At the HSE06-D3(BJ)//r2SCAN+rVV10 level, the reaction [C4H9S]* + Hf(OtBu)4 → OtBu* + [C4H9S]Hf(OtBu)3 (Hf(OtBu)4 = tetrakis(tert-butoxo)hafnium) at a full inhibitor layer of butanethiol (bound by BuSH + OH* → C4H9S* + H2O; 3.3 per nm²), less one molecule per cell, on a-HfO$_{2}$ slab with 6.7 surface OH per nm² (1.19 nm² surface unit cell) (remark: not checked against measurements; one patch of a glass that a learned potential made) shows an E(separated products) − E(separated reactants) of 1.41 eV.
At the r2SCAN+rVV10 level, the ligand transfer F* + Si(CH3)4 → CH3* + SiF(CH3)3, which hands CH3 to a top Si atom (originally bonded to 3 N and 1 F) on (0001)-oriented β-Si$_{3}$N$_{4}$ with a mixed surface termination of F (6.0 per nm²) and NH (6.0 per nm²) (surface unit cell of 1.50 nm²) shows a d_C-Si (new bond, product) of 1.86 Å.
At the HSE06 (relaxed in HSE06) level, H interstitial in 5:1:6 (In:Ga:Zn) amorphous In-Ga-Zn oxide (E$_{F}$ = E$_{CBM}$, μ = ½E(H$_{2}$)) (remark: a learned potential made the glass; the activation energy is too high, to judge by measurements) shows a σ over samples of min E$_{f}$ + E$_{m}$ (long-range), charge +1 of 0.11 eV.
According to optB88-vdW//rev-vdW-DF2, CH$_{3}$CHCH$_{2}$(ads) → CH$_{2}$CHCH$_{2}$(ads) + H(ads) on Ir(211) at an O precoverage of 3.7 nm⁻² (1.09 nm² surface supercell) (remark: not checked against measurements) has a ΔE$_{r}$ (each adsorbed species calculated separately) of -0.24 eV.